DFT results

reaction Rh(cod)(Cp)* → Rh(cyclo[CCHCHCHCH])(cod)* + H* on Rh(111) precovered with 7.6 CO per nm², 1.57 nm² cell, cod: 1,5-cyclooctadiene
functional: harmonic transition-state theory on r2SCAN+rVV10//rev-vdW-DF2
remark: the same calculation in rev-vdW-DF2 missed its lab check on clean surfaces' barriers; any barrier to entering the layer is left out; the slab's lower magnetic state isn't used; may be too fast, as any rise to the separated fragments isn't counted
log10 of the reaction probability per collision from the gas (300 °C, if the layer doesn't block it): 0.0